Compound & Space group & Theory & Cell volume per atom [Å³ per atom] \\
\hline
La2 Mn1 N2 P1 & No. 123 & r2SCAN meta-GGA & 17.3 \\
scandium iron carbide ScFeC & No. 131 & r2SCAN meta-GGA & 13.5 \\
H1 N1 O3 Si2 & No. 24 & r2SCAN+rVV10 & 14.5 \\
NbO(SeO3)F & P21/c & r2SCAN+rVV10 & 14.1 \\
yttrium niobium fluoride YNbF$_{6}$ & No. 2 & r2SCAN meta-GGA & 14.8 \\
yttrium zirconium iridium oxide YZrIrO$_{6}$ & No. 14 & r2SCAN meta-GGA & 11.9 \\
Li5Cr6O12 & C2/c & r2SCAN+U & 9.1 \\
scandium chromium molybdenum nitride Sc$_{2}$CrMoN$_{4}$ & No. 9 & r2SCAN+U & 10.6 \\
Fe2 S5 Sb1 Sc1 & No. 2 & r2SCAN+rVV10 & 22.3 \\
osmium iron silicide Os$_{2}$FeSi & No. 225 & r2SCAN meta-GGA & 12.9 \\
intermetallic Ti$_{2}$Pt$_{3}$Ag & No. 28 & r2SCAN meta-GGA & 15.8 \\
P1 Se3 Y1 & No. 4 & r2SCAN+rVV10 & 25.4 \\
manganese boride Mn$_{23}$B$_{6}$ & No. 225 & r2SCAN meta-GGA & 11.2 \\
Ba2 Hf1 O1 S3 & No. 129 & r2SCAN meta-GGA & 25.5 \\
intermetallic ReFeNi$_{2}$ & No. 47 & r2SCAN meta-GGA & 12.0 \\
rubidium palladium chromium selenide Rb$_{2}$PdCr$_{2}$Se$_{4}$ & No. 69 & r2SCAN+rVV10 & 26.8 \\
Cu1 O5 Si2 & No. 12 & r2SCAN+U+rVV10 & 14.3 \\
NiSbO(PO4) & P212121 & r2SCAN+U+rVV10 & 12.0 \\
yttrium aluminum nitride Y$_{3}$AlN$_{4}$ & No. 63 & r2SCAN meta-GGA & 13.8 \\
nickel molybdenum sulfide Ni$_{2}$MoS$_{5}$ & No. 194 & r2SCAN+rVV10 & 16.4 \\
Hf2TaO4H4 & P21/m & r2SCAN meta-GGA & 8.7 \\
Al7O2F17 & Cc & r2SCAN meta-GGA & 10.5 \\
ordered K$_{0.8}$Li$_{0.2}$TiF$_{4}$ & No. 65 & r2SCAN+U & 12.9 \\
NaCo(CO3)2 & R-3 & r2SCAN+U & 9.7 \\